{"formula": "a free-standing (101) film of 6 cation layers cut from tetragonal (P42/nmc) HfO2", "case": "indexed on a 3.6 × 3.6 × 5.2 Å cell, 1×2 cell, bare, doped with 2 La for Hf and 1 O vacancy per 89 Å² cell, dopants in the second cation layer", "xc": "r2SCAN+rVV10", "remark": "this method missed its lab check; the doped film is only metastable; the doped film is only metastable with the dopants in the middle", "segregation energy from the film's middle (negative if favorable) [eV per La]": -0.643}